crystal  space group  case  functional  remark  result
W2MoS6 (tungsten molybdenum sulfide)  P3m1  -  LDA  doubtful: it includes the strain energy of another functional's geometry  ΔEf -1.05 eV/atom
TiMoN2 (titanium molybdenum nitride)  P6_3/mmc  -2% biaxial strain in the (0001) plane  MACE-MPA-0 (machine-learned potential)  -  strain energy per atom 19.44 meV/atom; mean in-plane stress σ∥ (positive = tensile) -16.32 GPa
stannic selenide (SnSe2)  -  isolated sheet, +2.4% biaxial strain in its plane  revPBE  -  EA 5.27 eV
Cu2NBr  P-4m2  -  PET-OMAD-S (machine-learned potential)  without LO-TO splitting  highest optical phonon frequency at Γ 543 1/cm